- 2H-WTe$_{2}$ (No. 194), 2D sheet, 4 layers: rev-vdW-DF2 mean nearest-neighbor separation 2.736 Å, thickness t measured between outermost atomic centres 24.78 Å, average layer-to-layer distance 7.045 Å
- LiC (No. 71), N on the C site, 1 in 16: DFT-HSE06 calculated largest gap near E$_{F}$ 4.090 eV, calculated HOMO-LUMO gap 0.000 eV